Computed values

bare RuAl(110), C atom (bonded to H and 2 C, and to Ru of the surface; one of 4 alike) of intact adsorbed HfCp(NMe2)3, coverage 1.00 per nm² by r2SCAN+rVV10 (remark: partly dissociated, with a bond stretched by over 18%; at best metastable, as a reacted form is lower) => bond length C-H 1.09 Å, shortest bond length C-C 1.44 Å, longest bond length C-C 1.52 Å, bond length C-Ru (to the surface) 2.18 Å, height above the adsorbate-free surface's top heavy atom 2.2 Å
monoclinic hafnia, hafnium monovacancy next to the hydrogen interstitial (V<sub>Hf</sub>–H<sub>i</sub>), charge -3, atom: O with 3 Hf at 2.03 to 2.15 Å, 2.4 Å from the defect by HSE06 ΔSCF on r2SCAN geometries (remark: such values missed their lab check) => core-level O 1s binding-energy shift (relative to the same site in the perfect crystal) -1.43 eV, core-level O 1s binding-energy shift (relative to the mean over O's sites in the perfect crystal) -1.17 eV